Computed values

## AgPtZn2 (space group Fm-3m)
r2SCAN meta-GGA results
elastic constant (C11): 161 GPa
elastic constant (C12): 145 GPa
elastic constant (C44): 75.6 GPa